[r²SCAN+SOC] Pd5CdP in P4/mmm, As substituting for P, 1 in 4: N(E) within ~0.4 eV of E_F = 0.375 states/eV per atom
[DFT-PBEsol] ordered PtS0.75Se1.25, isolated sheet: N(E) within ~0.4 eV of E_F = 0.008 states/eV per atom
[DFT (LDA)] barium copper nitride Ba2CuN2 in I4/mmm, No. 139, (100)-oriented surface, 8.0 Å thick film (remark: doubtful: it includes the strain energy of another functional's geometry): γ_surf = 0.81 J/m2
[DFT-HSE06] CaAg2GaS4 in I-42m, P substituting for S, 1 in 16: ΔE_sub = 1.74 eV
[DFT-PBEsol] cesium lanthanum ruthenium oxide Cs2LaRuO6 in I4/mmm, No. 139: N(E) within ~0.4 eV of E_F = 0.534 states/eV per atom
[DFT-PBEsol] intermetallic Nb6Mn5Ru in Immm, No. 71, (001)-oriented surface, 19.4 Å thick film: E_vac − E_F = 4.43 eV
[DFT-r2SCAN] Ga4Al3As7 in C2, neutral Ga vacancy (site 1 of 2), 56-atom cell, from the pure elements (remark: doubtful): E_form = 4.11 eV
[r²SCAN+D3(BJ)-ATM] intermetallic Mg3Ir2CuIn3 in P-62m, No. 189, (10-10)-oriented surface, 6.6 Å thick film: γ_surf = 1.53 J/m2
[rVV10] CrAgO3F in C2/m, No. 12, isolated sheet, layer count 2: ionisation energy = 7.57 eV
[MACE-MPA-0 (machine-learned potential)] intermetallic Ta3Ru4Al in P4/mmm, No. 123 (remark: without LO-TO splitting): ω_max(Γ) = 339 cm⁻¹
[optB86b-vdW] hafnium tantalum niobium nitride Hf3Ta2NbN6 in P3m1, No. 156, O replacing N (site 4 of 6), sublattice concentration 1/24: N(E) within ~0.4 eV of E_F = 0.291 states/eV per atom
[DFT-r2SCAN] yttrium scandium nitride Y3Sc5N8 in C2/m, No. 12, neutral vacancy on the Sc sublattice (site 1 of 3), relative to the pure elements, supercell of 32 atoms: E_form = 10.20 eV